Simulation summary

Task: estimate the HSE06 hybrid DFT result for strontium zirconium nitride (SrZrN2) (space group R-3m).
Answer: calculated min. direct gap 1.73 eV

Task: estimate the r2SCAN meta-GGA result for BeTeO4 (space group C222_1).
Answer: calculated electronic band gap 3.1 eV

Q: What does r²SCAN+rVV10 give for KBa3SrBi3 (space group P6322)?
A: The calculated electronic band gap is 0.0 eV.

Q: What does a relaxation time of 10 fs in r²SCAN with spin-orbit coupling give for ScSeCl (space group P3m1) (temperature: 600, doping: 21)?
A: The (S²σ)_max for electron doping (CRTA, τ = 10 fs, T = 600 K) is 69.6 μW/(cm K²) and the (S²σ)_max for hole doping (CRTA, τ = 10 fs, T = 600 K) is 23.0 μW/(cm K²).

Task: estimate the r2SCAN meta-GGA result for Li2AlSi (space group F-43m).
Answer: atomic volume 15 Å^3/atom

Q: What does r²SCAN+rVV10 give for intermetallic NbSn2 (space group Fddd)?
A: The photon-energy span of the hyperbolic band is 0.00 eV, the C* (CIE L*C*h) is 2, the perceptual lightness L* is 76, the color coordinate a* is 0.00, the colour coordinate b* is 2 and the lowest plasma energy ħω_p over all polarisations is 3.01 eV.

Q: What does r2SCAN meta-GGA give for Th4(B12O20)(PO4)4 (space group P-1)?
A: The crystal density is 3.74 g/cm3, the E_hull (compound itself excluded from the hull) is 56 meV per atom and the cohesive energy is 6.66 eV atom⁻¹.

Q: What does r2SCAN meta-GGA give for rubidium sodium niobium oxide (RbNaNb2O6) (space group Amm2)?
A: The crystal density is 4.97 g/cm3, the E_hull (compound itself excluded from the hull) is 28 meV per atom and the cohesive energy is 5.88 eV atom⁻¹.

Task: estimate the r2SCAN meta-GGA result for titanium gallium silicide (TiGa2Si) (space group I4/mmm).
Answer: logarithmic average phonon frequency ω_log 20.7 meV, London magnetic penetration depth of the defect-free crystal from r2SCAN 62 nm, ξ_clean (r²SCAN) 93 nm, superconducting gap variation over the Fermi surface (r2SCAN) 89 % and λ⟨ω²⟩ (r2SCAN) 393 meV²

Task: estimate the r²SCAN, from the Fermi surface result for Th3PtCd5 (space group P-6).
Answer: mean plasma energy ħω_p 2.46 eV

Task: estimate the r²SCAN+rVV10 result for calcium tin phosphide (CaSn2P2) (space group R-3m).
Answer: calculated electronic band gap 0.0 eV

Q: What does DFT (PBE) give for intermetallic LiGaAl (space group Cmcm)?
A: The magnetic moment per atom is 0.0 Bohr magnetons per atom.